{"compound": "a-La2O3/a-HfO2 interface with a nearby oxygen vacancy", "system": "z = 5.7 Å into a-La2O3 (z = 0 at interface 1), bonding neighbors: 4 La", "method": "HISS", "remark": "one site in one model; a metastable level in HSE06; the glass itself may hold the carrier; not converged with the cell's size; the same calculation in HSE06 missed its lab check", "transition level above valence band of amorphous La2O3 (0/-1) [eV]": 4.56}
{"compound": "O vacancy with extra NH, near the a-La2O3/a-SiO2 interface", "system": "distance from interface 1 into the amorphous La2O3: 1.8 Å", "method": "HISS", "remark": "one site in one model; a metastable level in HSE06; the passivant doesn't stay bonded at the defect; its depth differs with its charge; the same calculation in HSE06 missed its lab check", "transition level above valence band of amorphous La2O3 (-1/-2) [eV]": 4.28}